DFT results

SnV2HfS8 (space group P2/m, no. 10) (no spin) was studied in rev-vdW-DF2 (remark: doubtful: it includes the strain energy of another functional's geometry), where its energy relative to the ferromagnetically initialized configuration equals 49.48 meV per V atom.
PtVS3Se (space group P3m1, no. 156) (no spin) was studied in r²SCAN (remark: doubtful: it includes the strain energy of another functional's geometry), where its energy relative to the ferromagnetically initialized configuration equals 255.7 meV per V atom.